First-principles data

DFT-r2SCAN predicts that a vanadium-on-Zn substitution in cubic zinc telluride (12.5% V) has a net spin moment of the cell of 3 μB and a largest spin moment on one atom of 2.657 μB.